Calculated properties

formula, space group, case, theory, average electron effective mass [m_0]
CaZn2P2, #164, "(0001) biaxial strain, ε = -1%", LDA, 0.32
HfTi3O8, C222, +2.4% uniaxial strain along [010], PBE, 0.70